First-principles data

Task: estimate the LAK result for HfTi2TaSi4 (Pmmm).
Answer: near-Fermi-level density of states (DOS, window half-width ≈ 0.2 eV) 0.512 states/eV per atom

Q: What does r2SCAN give for SrAl₂HfO₆ (R32) (external pressure of 8 GPa) (remark: doubtful)?
A: The directionally averaged hole effective mass (harmonic mean) is 1.191 m0.

Task: estimate the PBEsol result for HgCd2S2Se (P3m1).
Answer: Voigt–Reuss–Hill shear modulus 16.27 GPa, Young's modulus E in the Hill approximation 44.62 GPa, single-crystal elastic constant C11 85.33 GPa, single-crystal elastic constant C12 46.62 GPa, single-crystal elastic constant C13 41.27 GPa and single-crystal elastic constant C33 90.67 GPa

Q: What does PBE give for HfSiO4 (R-3m) (remark: doubtful)?
A: The directionally averaged hole effective mass (harmonic mean) is 1.957 m0.

Task: estimate the PBE result for Sr2ZrPbO6 (I4/m).
Answer: atomic volume 15.0 Å^3/atom

Q: What does PBE give for zinc-blende MnN (F-43m) (-2% biaxial strain in the (110) plane)?
A: The average vF is 1.352 10⁵ m/s and the half-trace of the in-plane stress tensor (compression negative) is -3.945 GPa.

Q: What does PET-MAD-S 1.6 (machine-learned potential) give for Y₂Sc₅GaN₈ (P4/mmm)?
A: The bulk modulus is 179 GPa.

Q: What does r2SCAN+D3(BJ) give for a two-dimensional (2D) nanosheet of BiScTe₃ (remark: doubtful)?
A: The electron affinity (EA) is 3.40 eV.